Simulation summary

## amorphous Ga2O3, Ga atom (neighbours O at 1.83, 1.84, 1.85 and 1.92 Å; nearest metal Ga at 2.82 Å; 7.32 Å from the defect) at an O vacancy holding one H (charge 0; as H on metal; the missing O was bonded to 3 Ga; nearest metals Ga at 1.8 Å, Ga at 2.3 Å, Ga at 2.8 Å, Ga at 3.1 Å and Ga at 3.6 Å)
HSE06 on r2SCAN geometries results
remark: not checked against measurements; a learned potential made the glass; this method's Ga and In couplings were 30 to 70% too small in two measured radicals; the isotropic part lacks core polarization; this form is never the stable one in HSE06
isotropic ⁶⁹Ga hyperfine coupling: 58.0 MHz
principal ⁶⁹Ga hyperfine value (smallest in size): 56.6 MHz
principal ⁶⁹Ga hyperfine value (middle in size): 56.8 MHz
principal ⁶⁹Ga hyperfine value (largest in size): 60.5 MHz

## amorphous In-Ga-Zn-O (In:Ga:Zn = 1:3:2), Ga atom (neighbours O at 1.83, 1.84, 1.88 and 1.89 Å; nearest metal Zn at 2.89 Å; 4.05 Å from the defect) at an O vacancy holding one H (charge 0; as H on metal; the missing O was bonded to 1 In and 2 Ga; nearest metals Ga at 1.7 Å, In at 2.2 Å, Ga at 2.8 Å, Ga at 2.8 Å and Ga at 3.3 Å)
LAK on r2SCAN geometries results
remark: not checked against measurements; a learned potential made the glass; the isotropic part lacks core polarization; this form is never the stable one in HSE06
isotropic ⁶⁹Ga hyperfine coupling: 63.6 MHz
principal ⁶⁹Ga hyperfine value (smallest in size): 60.0 MHz
principal ⁶⁹Ga hyperfine value (middle in size): 60.3 MHz
principal ⁶⁹Ga hyperfine value (largest in size): 70.7 MHz

## Ga-Zn-O in the amorphous phase (Ga:Zn at. ratio 5:1), Ga atom (neighbours O at 1.89, 1.91 and 1.91 Å; nearest metal Zn at 2.97 Å; 2.06 Å from the defect) with the most spin in its sphere at an O vacancy holding one H (charge 0; as H on metal; the missing O was bonded to 3 Ga; nearest metals Ga at 2.0 Å, Ga at 2.0 Å, Ga at 2.1 Å, Ga at 3.2 Å and Ga at 3.4 Å)
HSE06 on r2SCAN geometries results
remark: not checked against measurements; a learned potential made the glass; it may ionize in a larger cell; this method's Ga and In couplings were 30 to 70% too small in two measured radicals; the isotropic part lacks core polarization; this form is never the stable one in HSE06
isotropic ⁶⁹Ga hyperfine coupling: 4414 MHz
principal ⁶⁹Ga hyperfine value (smallest in size): 4348 MHz
principal ⁶⁹Ga hyperfine value (middle in size): 4350 MHz
principal ⁶⁹Ga hyperfine value (largest in size): 4544 MHz

## Ga-Zn-O in the amorphous phase (Ga:Zn at. ratio 1:1), Ga atom (neighbours O at 1.84, 1.89 and 1.89 Å; H at 1.60 Å; nearest metal Zn at 2.84 Å; 1.6 Å from the defect) at an O vacancy holding one H (charge 0; as H on metal; the missing O was bonded to 2 Ga and 2 Zn; nearest metals Ga at 1.7 Å, Ga at 1.9 Å, Zn at 2.2 Å, Zn at 2.4 Å and Zn at 3.5 Å)
LAK on r2SCAN geometries results
remark: not checked against measurements; a learned potential made the glass; the isotropic part lacks core polarization; this form is never the stable one in HSE06
isotropic ⁶⁹Ga hyperfine coupling: 280 MHz
principal ⁶⁹Ga hyperfine value (smallest in size): 266 MHz
principal ⁶⁹Ga hyperfine value (middle in size): 267 MHz
principal ⁶⁹Ga hyperfine value (largest in size): 307 MHz